1. CaNiCl5 [C2/c]: DFT (PBE) (remark: doubtful: it includes the strain energy of another functional's geometry) E_form -1.2 eV per atom
2. W2Ta2Si3Ge [Pmm2]: DFT (PBEsol) E_form -0.2 eV per atom
3. KInCu2O4 (potassium indium copper oxide) [Amm2]: DFT-LDA E_form -1.0 eV per atom
4. AlW7 [Cmmm]: MACE-MPA-0 (machine-learned potential) E_form 0.0 eV per atom
5. Ni-In-Bi compound Ni4InBi [F-43m]: DFT (PBEsol) E_form 0.1 eV per atom
6. Sn3Si5 (tin silicide) [P3m1]: SCAN (remark: doubtful: it includes the strain energy of another functional's geometry) E_form 0.2 eV per atom
7. W2ReO9 [P-3m1]: DFT (PBEsol) E_form -2.0 eV per atom
8. GeNb3C3Sn [Pm]: PET-MAD-S 1.6 (machine-learned potential) E_form 0.3 eV per atom
9. TaTiSi2 [Pmmm]: DFT (PBEsol) E_form -0.5 eV per atom
10. Na2Mn3O7 (sodium manganese oxide) [P-1]: PBE+U E_form -1.9 eV per atom
11. Cs2IBr [P4/mmm]: DFT (PBE) E_form -1.7 eV per atom
12. Cu2AuCl3 (copper gold chloride) [P-3m1]: DFT (PBEsol) E_form -0.1 eV per atom
13. Ga4P3N [P-43m]: PET-OMAD-S (machine-learned potential) E_form -0.3 eV per atom
14. Zn2NBr [P3m1]: r2SCAN+D4 E_form -0.4 eV per atom
15. Mn-Fe-Pd-Ni compound MnFePd3Ni3 [P-4m2]: PET-OMat-S (machine-learned potential) E_form -0.1 eV per atom
16. HfTiMo2Si4 (hafnium titanium molybdenum silicide) [Pmm2]: SevenNet-0 (machine-learned potential) (remark: doubtful: it relaxed to a cell whose proportions differ from the given one's by over 8%) E_form -0.5 eV per atom
17. BaGaBO3Cl2 [P63/m]: DFT (PBEsol) E_form -2.2 eV per atom
18. Zr3CoNi4Si4 [Pm]: DFT (PBE) (remark: doubtful: it includes the strain energy of another functional's geometry) E_form -0.7 eV per atom
19. WRu3O8 (tungsten ruthenium oxide) [C2/m]: DFT (PBEsol) E_form -1.4 eV per atom
20. Cd2PbSe3 (cadmium lead selenide) [I-4m2]: DFT (PBEsol) E_form -0.4 eV per atom
21. FeCoB2 (iron cobalt boride) [Amm2]: DFT (r2SCAN) (remark: doubtful: it includes the strain energy of another functional's geometry) E_form -0.2 eV per atom
22. CdZnSe2 (cadmium zinc selenide) [P3m1]: DFT (PBEsol) E_form -0.6 eV per atom
23. CuInSSe [Pmm2]: DFT (PBEsol) E_form -0.5 eV per atom
24. wurtzite InN [P63mc]: DFT (PBE) E_form -0.1 eV per atom [experiment: formation enthalpy = -4.8 kcal/mol, or -0.104 eV/atom (298 K)]
25. Ba2BiTaO6 [Amm2]: DFT (PBEsol) E_form -2.5 eV per atom
26. Pd-Au-Bi compound Pd2AuBi [Fm-3m]: DFT (PBE) E_form -0.2 eV per atom
27. Mg3SSe2 [P-3m1]: PET-MAD-S 1.6 (machine-learned potential) E_form -1.5 eV per atom
28. InAlS3 [P63/mmc]: PET-OMat-S (machine-learned potential) E_form -0.7 eV per atom
29. Sn2GeSiO8 [Imm2]: revTPSS E_form -1.9 eV per atom
30. Zr-Ni-Au-In compound Zr2NiAuIn [Cmmm]: DFT (r2SCAN) (remark: doubtful: it includes the strain energy of another functional's geometry) E_form -0.6 eV per atom
31. K3SbS3 [R3c]: DFT (PBEsol) E_form -1.0 eV per atom
32. Cd3Hg3Se2Te4 [P3m1]: PET-MAD-S 1.6 (machine-learned potential) E_form -0.4 eV per atom